DFT results

amorphous InGaZnO4 of low density (5.53 g/cm³), In atom (bonded to 5 O; 2.61 Å from the defect) at interstitial H (charge +1; as a hydroxyl; nearest metals Zn at 2.5 Å, In at 2.6 Å, Zn at 2.6 Å, Ga at 2.7 Å and Zn at 2.9 Å) by HSE06 on r2SCAN geometries (remark: such values missed their lab check, which had only other elements; a learned potential made the glass; the structure isn't a minimum in HSE06; includes a lasting rearrangement of the glass) -> ¹¹⁵In NQCC (C_Q) 181 MHz